Computed values

PBEsol ΔSCF on HSE06 geometries gives an O atom (bonded to 2 Si at 1.61 to 1.63 Å with an angle of 142°; 2.1 Å from the defect's centre; 5.5 Å into the amorphous SiO2 from the other interface) at a Si dangling bond (backed by three O) with added Cl (charge 0; 5.7 Å into the amorphous SiO2 from the interface) in a stack of nitrided SiO$_2$/Si(001) (remark: atoms' shifts narrowly missed their lab check; one small model of the interface) a ΔBE (O 1s, same atom, with defect minus without) of 0.28 eV, an initial-state contribution to the O 1s core-level shift relative to the same atom without the defect of 0.31 eV and a final-state contribution to the O 1s core-level shift relative to the same atom without the defect of -0.03 eV.